Compound  Symmetry  System  Theory  Remark  Result
corundum (Al<sub>2</sub>O<sub>3</sub>)  -  O vacancy next to a substitutional C impurity at the Al site, M<sub>tot</sub> = 0 μ_B at q = +1, M<sub>tot</sub> = 1 μ_B at q = 0, metastable state at q = 0  DD-r²SCAN  one charge is never the lowest (negative U); from an extrapolated curve; such barriers missed their lab check, and real ones can be far lower  ΔE<sub>b</sub> for electron capture, q = +1 (classical, from potential energy curves along the configuration coordinate) 1.37 eV
monoclinic O<sub>2</sub>Zr  -  substitutional N impurity at the O site, O site surrounded by 3 Zr atoms averaging 2.09 Å away, m<sub>tot</sub>(q = +3) = 0 μB, m<sub>tot</sub>(q = +2) = 1 μB, q = +2 not in its ground-state configuration  DFT-r2SCAN  one charge is never the lowest (negative U); the spin is unsure; a lower electronic state was found; one vibration describes it poorly; the host also self-traps holes; such barriers missed their lab check, and real ones can be far lower  classical barrier to hole trapping by the defect in charge state +2, from configuration-coordinate curves 0.19 eV
alpha-quartz SiO2  P3221  Al on Si's site next to Sn on Si's site, net spin 2 μB at charge +1 and 1 μB at charge 0, in a metastable form at charge 0  DFT-r2SCAN  one charge would lose its carrier to a band; depends on the cell's size; such barriers missed their lab check, and real ones can be far lower  classical barrier to hole trapping by the defect in charge state 0, from configuration-coordinate curves 0.23 eV
4H-CSi  -  substitutional Cl impurity at the C site next to a substitutional Be impurity at the Si site, at the h site of C and the k site of Si, spin moment 1 μB in charge state 0 and 0 μB in charge state -1  DFT-HSE06  depends on the cell's size; such barriers missed their lab check, and real ones can be far lower  ΔE<sub>b</sub> for electron capture, q = 0 (classical, from potential energy curves along the configuration coordinate) 0.01 eV; Marcus barrier for electron capture in charge state 0 0.02 eV